Computed values

Q: What does ωB97M-V/SMD//B3LYP-D4 give for the aqueous cleavage of the Si-O bond of C6H18O3Si3 (SMILES C[Si]1(C)O[Si](C)(C)[O:2][Si:1](C)(C)O1, between its mapped atoms) by water (extra explicit H2O: 3, medium: pure water, mechanism: direct with no adduct) (remark: this method missed its lab check)?
A: The Gibbs free energy of the reactant complex relative to the separated reactants at 25 °C is 23.0 kJ/mol, the transition-state free energy relative to infinitely separated reactants at 25 °C (new Si–O bond forms as old Si–O bond breaks, with 4 H transfers) is 142.4 kJ/mol and the Gibbs free energy of the product complex relative to the separated reactants at 25 °C is 20.2 kJ/mol.

Task: estimate the ωB97M-V/C-PCM//B3LYP-D4 result for the aqueous cleavage of the Si-Si bond of Si(SiH3)(CH3)(OH)-SiH3 (a cluster model of silicon with carbon) by F⁻ (3 further explicit waters, etchant at 1 mol/L, associative path) (remark: this method missed its lab check).
Answer: Gibbs free energy of the reactant complex relative to the separated reactants at 25 °C 21.7 kJ/mol, Gibbs free energy of the first transition state (Si-F bond formation) relative to the separated reactants at 25 °C 48.2 kJ/mol, ΔG(INT1, adduct) at 25 °C relative to separated reactants 40.8 kJ/mol, G(TS2) − G(separated reactants) for the Si–Si bond-breaking step at 25 °C 49.1 kJ/mol, ΔG of the second intermediate vs. separated reactants (bond broken, new group bound to the center, 25 °C) 32.5 kJ/mol and Gibbs free energy change at 25 °C from the isolated reactants to the third transition state (transfer of hydrogen) 36.4 kJ/mol

Q: What does r²SCAN-D4/SMD//B3LYP-D4 give for the aqueous cleavage of the Al-O bond of Al(OH)2(H2O)-OAl(OH)2(H2O) (a cluster model of Al2O3) by oxalic acid (3 additional explicit waters, etchant concentration 1 mol/L, via initial coordination of the entering group to the metal) (remark: this method missed its lab check; includes the metal's uptake of water; the metal may hold too few waters; forms with a further bridge, which can be much lower, were left out)?
A: The Gibbs free energy of the reactant complex relative to the separated reactants at 25 °C is -18.2 kJ/mol, the Gibbs free energy of the first transition state (Al-O bond formation and 2 H transfers) relative to the separated reactants at 25 °C is -11.1 kJ/mol, the G_rel of the 1st intermediate (intact bond, new metal-bound group other than H2O, T = 25 °C, referenced to separated reactants) is -50.5 kJ/mol, the free energy of intermediate 2, with the bond unbroken and a new non-aqua ligand on the metal centre, relative to the isolated reactants at 25 °C is -111.3 kJ/mol, the Gibbs free energy change from the isolated reactants to transition state 3 (aluminum–oxygen bond scission) at 25 °C is -38.8 kJ/mol and the Gibbs free energy of the product complex relative to the separated reactants at 25 °C is -74.1 kJ/mol.

Q: What does PBE0-D3(BJ)/SMD//B3LYP-D4 give for the aqueous-phase hydrolysis of the Ge-Si linkage by water in the Ge(SiH3)3-SiH3 cluster representing SiGe (extra explicit H2O: 3, medium: pure water, mechanism: direct with no adduct) (remark: this method missed its lab check)?
A: The Gibbs free energy of the reactant complex relative to the separated reactants at 25 °C is 24.6 kJ/mol, the Gibbs energy of activation Δ‡G at 25 °C referenced to the separated reactants (Ge–O bond making, Ge–Si bond breaking, hydrogen transfer) is 214.1 kJ/mol and the Gibbs free energy of the product complex relative to the separated reactants at 25 °C is 54.4 kJ/mol.

Q: What does ωB97M-V/C-PCM//B3LYP-D4 give for the aqueous cleavage of the Hf-O bond of Hf(OH)3-OTi(OH)3 (a cluster model of doped or mixed HfO2) by HCl (3 further explicit waters, etchant at 1 mol/L, its parts already together, a path on which the metal first binds the new group) (remark: this method missed its lab check; includes the metal's uptake of water; the metal may hold too few waters; forms with a further bridge, which can be much lower, were left out)?
A: The Gibbs free energy of the reactant complex relative to the separated reactants at 25 °C is -117.0 kJ/mol, the Gibbs free energy of the first transition state (Hf-Cl bond formation) relative to the separated reactants at 25 °C is -76.5 kJ/mol, the G_rel of the 1st intermediate (intact bond, new metal-bound group other than H2O, T = 25 °C, referenced to separated reactants) is -122.6 kJ/mol, the G(TS2) − G(separated reactants) for H transfer at 25 °C is -71.8 kJ/mol, the free energy of intermediate 2, with the bond unbroken and a new non-aqua ligand on the metal centre, relative to the isolated reactants at 25 °C is -86.5 kJ/mol and the Gibbs free energy change from the isolated reactants to transition state 3 (hafnium–oxygen bond scission) at 25 °C is -27.6 kJ/mol.

Task: estimate the PBE0-D3(BJ)/SMD//B3LYP-D4 result for the aqueous cleavage of the Hf-O bond of HfF3-OSi(OH)3 (a cluster model of a silicate of Hf) by HCl (3 further explicit waters, etchant at 1 mol/L, its parts already together, a path on which the metal first binds the new group) (remark: this method missed its lab check; includes the metal's uptake of water; the metal may hold too few waters; forms with a further bridge, which can be much lower, were left out).
Answer: Gibbs free energy of the reactant complex relative to the separated reactants at 25 °C -49.9 kJ/mol, Gibbs free energy of the first transition state (Hf-Cl bond formation) relative to the separated reactants at 25 °C -16.6 kJ/mol, intermediate free energy referenced to the free reactants (bond not yet broken, entering group other than water bonded to the metal, 25 °C) -56.7 kJ/mol, Gibbs energy at 25 °C of the second transition state, where the hafnium–oxygen bond breaks, referenced to infinitely separated reactants -32.4 kJ/mol and Gibbs free energy of the product complex relative to the separated reactants at 25 °C -56.6 kJ/mol

Q: What does r²SCAN-D4/SMD//B3LYP-D4 give for the aqueous cleavage of the Si-C bond of Si(OH)3-CH2SiH3 (a cluster model of SiC or SiCO) by HF (no further explicit waters, etchant at 1 mol/L, associative path) (remark: this method missed its lab check)?
A: The Gibbs free energy of the reactant complex relative to the separated reactants at 25 °C is 0.4 kJ/mol, the ΔG‡(TS1) vs. separated reactants (Si–F formation + H transfer, 25 °C) is 92.6 kJ/mol, the ΔG_IM relative to the sum of the isolated reactants (adduct intermediate, T = 25 °C) is 47.5 kJ/mol, the ΔG(isolated reactants → transition state 2) for Si–C cleavage accompanied by H transfer at 25 °C is 138.9 kJ/mol and the Gibbs free energy of the product complex relative to the separated reactants at 25 °C is -108.7 kJ/mol.

Task: estimate the PBE0-D3(BJ)/SMD//B3LYP-D4 result for the aqueous oxidation of the Si-H bond of Si(SiH3)3-H (a cluster model of silicon) by H2SO5 (3 further explicit waters, etchant at 1 mol/L, its parts already together, one-step oxidation) (remark: this method missed its lab check).
Answer: Gibbs free energy of the reactant complex relative to the separated reactants at 25 °C 39.0 kJ/mol, Gibbs energy of the transition state relative to the separated reactants (Si-O forms, H-O forms, Si-H breaks, O-O breaks and H transfer, 25 °C) 108.4 kJ/mol and Gibbs free energy of the product complex relative to the separated reactants at 25 °C -391.1 kJ/mol

Q: What does LC-ωPBE-D3(BJ)/SMD//B3LYP-D4 give for the aqueous-phase B–O bond-breaking reaction between HF and [BF3-OH]⁻ (3 extra explicit H2O, [etchant] = 1 M, direct route, no adduct) (remark: this method missed its lab check)?
A: The Gibbs free energy of the reactant complex relative to the separated reactants at 25 °C is 18.2 kJ/mol, the Gibbs energy of activation Δ‡G at 25 °C referenced to the separated reactants (B–F bond making, B–O bond breaking) is 119.7 kJ/mol and the Gibbs free energy of the product complex relative to the separated reactants at 25 °C is 2.6 kJ/mol.

Task: estimate the ωB97M-V/SMD//B3LYP-D4 result for the aqueous SiH2(SiH3)–F + H2O reaction (Si–F cleavage, cluster model of Si following a halogen etch) (pure water, 3 explicit water molecules added, via the associative pathway) (remark: this method missed its lab check).
Answer: Gibbs free energy of the reactant complex relative to the separated reactants at 25 °C 18.0 kJ/mol, ΔG(INT1, adduct) at 25 °C relative to separated reactants 15.8 kJ/mol, Gibbs free energy of the second intermediate (adduct) relative to the separated reactants at 25 °C 66.5 kJ/mol and Gibbs free energy of the product complex relative to the separated reactants at 25 °C 32.1 kJ/mol

Q: What does ωB97M-V/SMD//B3LYP-D4 give for the aqueous cleavage of the Si-O bond of Si(OH)3-OH by NH2O⁻ (3 further explicit waters, etchant at 1 mol/L, associative path) (remark: this method missed its lab check)?
A: The Gibbs free energy of the reactant complex relative to the separated reactants at 25 °C is -29.9 kJ/mol, the Gibbs free energy of the first transition state (Si-O bond formation) relative to the separated reactants at 25 °C is 14.6 kJ/mol, the ΔG_IM relative to the sum of the isolated reactants (adduct intermediate, T = 25 °C) is 3.7 kJ/mol, the Gibbs energy at 25 °C of the second transition state, where the silicon–oxygen bond breaks, referenced to infinitely separated reactants is 40.3 kJ/mol and the Gibbs free energy of the product complex relative to the separated reactants at 25 °C is -9.1 kJ/mol.

Task: estimate the ωB97M-V/SMD//B3LYP-D4 result for H3PO4 attack on SiH(NH2)2–NHSiH3 (molecular model of hydrogen-rich SiN_x or polysilazane) in water with cleavage of the Si–N bond (extra explicit waters: 3, etchant: 1 M, mechanism: associative) (remark: this method missed its lab check).
Answer: Gibbs free energy of the reactant complex relative to the separated reactants at 25 °C 0.1 kJ/mol, Gibbs free energy of the first transition state (Si-O bond formation) relative to the separated reactants at 25 °C 4.2 kJ/mol, ΔG(INT1, adduct) at 25 °C relative to separated reactants -31.9 kJ/mol, free energy at 25 °C of the second activated complex (2 hydrogen transfers) relative to the sum of the individual reactant free energies -14.0 kJ/mol, Gibbs free energy of the second intermediate (adduct) relative to the separated reactants at 25 °C -65.7 kJ/mol and G_rel of TS3 (Si–O formation + H transfer, 25 °C, zero at isolated reactants) -41.3 kJ/mol

Q: What does ωB97M-V/SMD//B3LYP-D4 give for the aqueous cleavage of the Si-N bond of Si(OH)2-NH in the ring Si(OH)2NH(SiH2NH) (a cluster model of silicon nitride) by H3PO4 (3 further explicit waters, etchant at 1 mol/L, associative path) (remark: this method missed its lab check)?
A: The Gibbs free energy of the reactant complex relative to the separated reactants at 25 °C is 4.4 kJ/mol, the ΔG_IM relative to the sum of the isolated reactants (adduct intermediate, T = 25 °C) is -52.2 kJ/mol, the Gibbs energy at 25 °C of the second transition state, where the silicon–nitrogen bond breaks, referenced to infinitely separated reactants is -51.2 kJ/mol and the Gibbs free energy of the product complex relative to the separated reactants at 25 °C is -116.7 kJ/mol.

Q: What does LC-ωPBE-D3(BJ)/SMD//B3LYP-D4 give for the aqueous cleavage of the Si-H bond of Si(OSiH3)3-H (a cluster model of silicon's native oxide) by HF with H3O⁺ (microsolvated by 3 additional H2O, c(preassociated etchant) = 1 mol/L, associative path) (remark: this method missed its lab check)?
A: The Gibbs free energy of the reactant complex relative to the separated reactants at 25 °C is 42.4 kJ/mol, the Gibbs free energy of the first transition state (Si-F bond formation and 2 H transfers) relative to the separated reactants at 25 °C is 77.3 kJ/mol, the ΔG_IM relative to the sum of the isolated reactants (adduct intermediate, T = 25 °C) is 69.5 kJ/mol, the free energy of the second transition state (Si–H bond breaking and hydrogen transfer) with respect to the isolated reactants at 25 °C is 102.6 kJ/mol and the Gibbs free energy of the product complex relative to the separated reactants at 25 °C is -67.0 kJ/mol.

Task: estimate the DLPNO-CCSD(T)/CBS//B3LYP-D4 plus ωB97M-V/SMD solvation result for the aqueous cleavage of the Si-O bond of Si(OH)3-OCH3 (a cluster model of deposited SiO2) by HF (3 further explicit waters, etchant at 1 mol/L, associative path) (remark: this method missed its lab check).
Answer: Gibbs free energy of the reactant complex relative to the separated reactants at 25 °C 18.7 kJ/mol, Gibbs free energy of the first transition state (Si-F bond formation) relative to the separated reactants at 25 °C 72.1 kJ/mol, ΔG(INT1, adduct) at 25 °C relative to separated reactants 41.7 kJ/mol, free energy at 25 °C of the second activated complex (2 hydrogen transfers) relative to the sum of the individual reactant free energies 51.4 kJ/mol, Gibbs free energy of the second intermediate (adduct) relative to the separated reactants at 25 °C 17.1 kJ/mol and Gibbs free energy change from the isolated reactants to transition state 3 (silicon–oxygen bond scission) at 25 °C 19.6 kJ/mol

Task: estimate the r²SCAN-D4/SMD//B3LYP-D4 result for the Si-N cleavage reaction in silicon nitride wet etching by aqueous H2PO4⁻ (model cluster Si(NH2)2(OH)-NHSiH3) (extra explicit waters: 3, etchant: 1 M, mechanism: associative) (remark: this method missed its lab check).
Answer: Gibbs free energy of the reactant complex relative to the separated reactants at 25 °C -3.9 kJ/mol, ΔG‡(TS1) vs. separated reactants (Si–O formation + H transfer, 25 °C) 29.4 kJ/mol, ΔG(INT1, adduct) at 25 °C relative to separated reactants -34.2 kJ/mol, G(TS2) − G(separated reactants) for H transfer at 25 °C -15.4 kJ/mol, Gibbs free energy of the second intermediate (adduct) relative to the separated reactants at 25 °C -22.0 kJ/mol and Gibbs free energy of the product complex relative to the separated reactants at 25 °C -33.1 kJ/mol

Task: estimate the DLPNO-CCSD(T)/CBS//B3LYP-D4 plus ωB97M-V/SMD solvation result for the aqueous cleavage of the Si-Si bond of Si(OH)3-SiH3 (a cluster model of silicon) by NH2O⁻ (3 further explicit waters, etchant at 1 mol/L, associative path) (remark: this method missed its lab check).
Answer: Gibbs free energy of the reactant complex relative to the separated reactants at 25 °C -31.1 kJ/mol, Gibbs free energy of the first transition state (Si-O bond formation) relative to the separated reactants at 25 °C 9.8 kJ/mol, ΔG(INT1, adduct) at 25 °C relative to separated reactants -3.8 kJ/mol, G(TS2) − G(separated reactants) for the Si–Si bond-breaking step at 25 °C 16.1 kJ/mol, ΔG of the second intermediate vs. separated reactants (bond broken, new group bound to the center, 25 °C) -14.0 kJ/mol and Gibbs free energy change at 25 °C from the isolated reactants to the third transition state (transfer of hydrogen) -11.3 kJ/mol

Q: What does r²SCAN-D4/SMD//B3LYP-D4 give for Si–Si bond oxidation by H2O2 in the presence of NH3 in water (SiH2(SiH3)-SiH3 cluster model of Si) (3 more explicit waters, c(etchant) = 1 mol/L, etchant preassembled, oxidation in multiple steps) (remark: this method missed its lab check)?
A: The Gibbs free energy of the reactant complex relative to the separated reactants at 25 °C is 27.8 kJ/mol, the ΔG‡(TS1) vs. separated reactants (Si–O formation + H transfer, 25 °C) is 57.8 kJ/mol, the ΔG_IM relative to the sum of the isolated reactants (adduct intermediate, T = 25 °C) is 51.6 kJ/mol, the free energy of the second transition state (formation of the Si-O bond with cleavage of the Si-Si and O-O bonds) with respect to the isolated reactants at 25 °C is 55.2 kJ/mol and the Gibbs free energy of the product complex relative to the separated reactants at 25 °C is -459.2 kJ/mol.

Task: estimate the DLPNO-CCSD(T)/CBS//B3LYP-D4 plus ωB97M-V/SMD solvation result for the Ge–O bond-breaking reaction between the F⁻ ion and Ge(OH)3-OH under aqueous conditions (extra explicit waters: 3, etchant: 1 M, mechanism: associative) (remark: this method missed its lab check).
Answer: Gibbs free energy of the reactant complex relative to the separated reactants at 25 °C 19.1 kJ/mol, Gibbs free energy of the first transition state (Ge-F bond formation) relative to the separated reactants at 25 °C 32.2 kJ/mol, ΔG(INT1, adduct) at 25 °C relative to separated reactants 21.8 kJ/mol, Gibbs free energy of the second intermediate (adduct) relative to the separated reactants at 25 °C 83.8 kJ/mol, G(TS3, Ge-O breaking + H transfer) − G(separated reactants) at 25 °C 82.8 kJ/mol and Gibbs free energy of the product complex relative to the separated reactants at 25 °C 21.3 kJ/mol

Q: What does ωB97M-V/SMD//B3LYP-D4 give for the aqueous cleavage of the Si-N bond of SiF3-NHSiH3 (a cluster model of silicon nitride) by F⁻ (1 further explicit water, etchant at 1 mol/L, associative path) (remark: this method missed its lab check; with so few waters the separated reactants lie too high, so the etchant seems too reactive)?
A: The Gibbs free energy of the reactant complex relative to the separated reactants at 25 °C is 1.8 kJ/mol, the Gibbs free energy of the first transition state (Si-F bond formation) relative to the separated reactants at 25 °C is 6.9 kJ/mol, the ΔG(INT1, adduct) at 25 °C relative to separated reactants is -76.4 kJ/mol, the ΔG(TS2, Si–O formation + H transfer) vs. separated reactants at 25 °C is -5.9 kJ/mol, the Gibbs free energy of the second intermediate (adduct) relative to the separated reactants at 25 °C is -87.7 kJ/mol and the Gibbs free energy change from the isolated reactants to transition state 3 (silicon–nitrogen bond scission) at 25 °C is -70.7 kJ/mol.

Task: estimate the ωB97M-V/SMD//B3LYP-D4 result for the aqueous oxidation of the Ge-Si bond of Ge(OH)2F-SiH3 (a cluster model of SiGe) by HO2⁻ (3 further explicit waters, etchant at 1 mol/L, multistep oxidation) (remark: this method missed its lab check).
Answer: Gibbs free energy of the reactant complex relative to the separated reactants at 25 °C -7.5 kJ/mol, ΔG(INT1, adduct) at 25 °C relative to separated reactants -27.6 kJ/mol, Gibbs energy of the second transition state relative to the separated reactants (Si-O forms and Ge-O breaks, 25 °C) 8.0 kJ/mol, Gibbs energy of the second intermediate relative to the separated reactants (with the bond whole, 25 °C) -7.1 kJ/mol, Gibbs free energy change from the isolated reactants to transition state 3 (germanium–silicon bond scission) at 25 °C -3.8 kJ/mol and Gibbs energy of the third intermediate relative to the separated reactants (with the bond broken and nothing in its place, 25 °C) -81.0 kJ/mol

Task: estimate the LC-ωPBE-D3(BJ)/SMD//B3LYP-D4 result for the aqueous cleavage of the Ge-Ge bond of GeH2(GeH3)-GeH3 (a cluster model of germanium) by HF (3 further explicit waters, etchant at 1 mol/L, direct path with no adduct) (remark: this method missed its lab check).
Answer: Gibbs free energy of the reactant complex relative to the separated reactants at 25 °C 22.8 kJ/mol, G(TS) − G(separated reactants) at 25 °C for forming Ge-F, breaking Ge-Ge and transferring 4 H 170.1 kJ/mol and Gibbs free energy of the product complex relative to the separated reactants at 25 °C 37.9 kJ/mol

Task: estimate the r²SCAN-D4/SMD//B3LYP-D4 result for H3PO4-assisted hydrolysis of the Si–N bond in the SiCN cluster model Si(CH3)3-NHSiH3 in aqueous solution (3 extra explicit H2O, [etchant] = 1 M, direct route, no adduct) (remark: this method missed its lab check).
Answer: Gibbs free energy of the reactant complex relative to the separated reactants at 25 °C 10.8 kJ/mol, Gibbs energy of activation Δ‡G at 25 °C referenced to the separated reactants (Si–O bond making, Si–N bond breaking, hydrogen transfer) 48.1 kJ/mol and Gibbs free energy of the product complex relative to the separated reactants at 25 °C -29.7 kJ/mol

Q: What does ωB97M-V/C-PCM//B3LYP-D4 give for the cleavage of the Ge–H bond in the Ge(SiH3)3–H cluster model of SiGe by OH⁻ in aqueous solution (3 extra explicit H2O, [etchant] = 1 M, direct route, no adduct) (remark: this method missed its lab check)?
A: The Gibbs free energy of the reactant complex relative to the separated reactants at 25 °C is 43.8 kJ/mol, the Gibbs energy of the transition state relative to the separated reactants (2 Ge-O bonds form, Ge-H breaks and H transfer, 25 °C) is 128.5 kJ/mol and the Gibbs free energy of the product complex relative to the separated reactants at 25 °C is 30.7 kJ/mol.

Task: estimate the ωB97M-V/C-PCM//B3LYP-D4 result for Ge-Sn bond oxidation in GeSn (modeled as a GeF3-SnH3 cluster) by peracetic acid (PAA) in aqueous solution (multistep oxidation in 1 M etchant with 3 extra explicit solvent waters) (remark: this method missed its lab check).
Answer: Gibbs free energy of the reactant complex relative to the separated reactants at 25 °C 21.9 kJ/mol, free energy at 25 °C of the 1st intermediate, before bond scission, taking the separated reactants as zero 25.7 kJ/mol, Gibbs energy of the second transition state relative to the separated reactants (Sn-O forms, Ge-Sn breaks and H transfer, 25 °C) 66.1 kJ/mol, G_IM2 − ΣG(isolated reactants) at 25 °C (bond-cleaved intermediate with the vacated site unoccupied) 23.7 kJ/mol, Gibbs free energy change at 25 °C from the isolated reactants to the third transition state (transfer of hydrogen) 55.3 kJ/mol and Gibbs energy of the third intermediate relative to the separated reactants (with the bond broken and nothing in its place, 25 °C) 10.8 kJ/mol

Q: What does PBE0-D3(BJ)/SMD//B3LYP-D4 give for the hydrolytic splitting of the Ge–Ge bond of the Ge model cluster GeH2(GeH3)-GeH3 in water with the help of H3PO4 (3 extra explicit H2O, [etchant] = 1 M, direct route, no adduct) (remark: this method missed its lab check)?
A: The Gibbs free energy of the reactant complex relative to the separated reactants at 25 °C is 23.2 kJ/mol, the Gibbs free energy of the first transition state (Ge-O bond formation and Ge-Ge bond cleavage) relative to the separated reactants at 25 °C is 179.2 kJ/mol, the G_rel of the intermediate after bond scission and attachment of a new group to the center (25 °C, reference: separated reactants) is 157.6 kJ/mol and the Gibbs free energy of the product complex relative to the separated reactants at 25 °C is 53.6 kJ/mol.

Task: estimate the r²SCAN-D4/SMD//B3LYP-D4 result for the aqueous cleavage of the Si-Si bond of SiH3-SiH3 (a cluster model of silicon) by HCl (3 further explicit waters, etchant at 1 mol/L, its parts already together, direct path with no adduct) (remark: this method missed its lab check).
Answer: Gibbs free energy of the reactant complex relative to the separated reactants at 25 °C 29.4 kJ/mol and Gibbs energy of the transition state relative to the separated reactants (Si-Cl forms, Si-Si breaks and H transfer, 25 °C) 135.8 kJ/mol

Task: estimate the LC-ωPBE-D3(BJ)/SMD//B3LYP-D4 result for the aqueous cleavage of the Si-C bond of Si(OH)3-CH2SiH3 (a cluster model of SiC or SiCO) by HF with H3O⁺ (3 further explicit waters, etchant at 1 mol/L, its parts already together, dissociative path) (remark: this method missed its lab check).
Answer: Gibbs free energy of the reactant complex relative to the separated reactants at 25 °C 26.1 kJ/mol, free energy of activation for step 1 (hydrogen transfer) relative to the separate reactants at 25 °C 152.8 kJ/mol, free energy at 25 °C of the 1st intermediate, before bond scission, taking the separated reactants as zero 140.6 kJ/mol, G_IM2 − ΣG(isolated reactants) at 25 °C (bond-cleaved intermediate with the vacated site unoccupied) 122.5 kJ/mol and Gibbs free energy of the product complex relative to the separated reactants at 25 °C -72.8 kJ/mol

Q: What does ωB97M-V/SMD//B3LYP-D4 give for H3PO4-assisted hydrolysis of the Si–O bond in the SiO2 cluster model Si(OSiH3)2Cl-OSiH3 in aqueous solution (extra explicit waters: 3, etchant: 1 M, mechanism: associative) (remark: this method missed its lab check)?
A: The Gibbs free energy of the reactant complex relative to the separated reactants at 25 °C is 35.1 kJ/mol, the Gibbs free energy of the first transition state (Si-O bond formation) relative to the separated reactants at 25 °C is 52.0 kJ/mol, the G(TS2) − G(separated reactants) for H transfer at 25 °C is 82.6 kJ/mol, the Gibbs free energy of the second intermediate (adduct) relative to the separated reactants at 25 °C is 62.4 kJ/mol, the free energy of adduct intermediate IM3 with respect to the isolated reactants at 25 °C is 57.7 kJ/mol and the Gibbs free energy of the product complex relative to the separated reactants at 25 °C is 44.6 kJ/mol.

Q: What does ωB97M-V/SMD//B3LYP-D4 give for the aqueous cleavage of the Si-N bond of Si(NHSiH3)2F-NHSiH3 (a cluster model of silicon nitride) by H3PO4 with H3O⁺ (3 further explicit waters, etchant at 1 mol/L, its parts already together, associative path) (remark: this method missed its lab check)?
A: The Gibbs free energy of the reactant complex relative to the separated reactants at 25 °C is 11.3 kJ/mol, the Gibbs free energy of the first transition state (Si-O bond formation) relative to the separated reactants at 25 °C is 20.7 kJ/mol, the ΔG_IM relative to the sum of the isolated reactants (adduct intermediate, T = 25 °C) is -9.8 kJ/mol, the Gibbs energy at 25 °C of the second transition state, where the silicon–nitrogen bond breaks, referenced to infinitely separated reactants is 3.4 kJ/mol and the Gibbs free energy of the product complex relative to the separated reactants at 25 °C is -38.6 kJ/mol.

Task: estimate the r²SCAN-D4/SMD//B3LYP-D4 result for Si–Si bond cleavage in the silicon cluster model Si(SiH3)(OH)2-SiH3 by HF with HCl in aqueous solution (microsolvated by 3 additional H2O, c(preassociated etchant) = 1 mol/L, associative path) (remark: this method missed its lab check).
Answer: Gibbs free energy of the reactant complex relative to the separated reactants at 25 °C 13.0 kJ/mol, ΔG‡(TS1) vs. separated reactants (Si–F formation + H transfer, 25 °C) 63.7 kJ/mol, ΔG_IM relative to the sum of the isolated reactants (adduct intermediate, T = 25 °C) 56.0 kJ/mol, ΔG‡ of TS2 for Si–Si scission with 2 H transfers at 25 °C, measured from the separated reactants 87.0 kJ/mol and Gibbs free energy of the product complex relative to the separated reactants at 25 °C -103.3 kJ/mol

Task: estimate the ωB97M-V/C-PCM//B3LYP-D4 result for the wet-etch step in which water, with the help of H3PO4(aq), cleaves the B-O bond of B(OH)2-OSi(OH)3 (model cluster for borosilicate glass) (extra explicit waters: 3, etchant: 1 M, mechanism: associative) (remark: this method missed its lab check).
Answer: Gibbs free energy of the reactant complex relative to the separated reactants at 25 °C 14.6 kJ/mol, Gibbs free energy of the first transition state (B-O bond formation) relative to the separated reactants at 25 °C 46.8 kJ/mol, ΔG(INT1, adduct) at 25 °C relative to separated reactants 45.7 kJ/mol, Gibbs free energy of the second intermediate (adduct) relative to the separated reactants at 25 °C 54.3 kJ/mol and Gibbs free energy of the product complex relative to the separated reactants at 25 °C 38.3 kJ/mol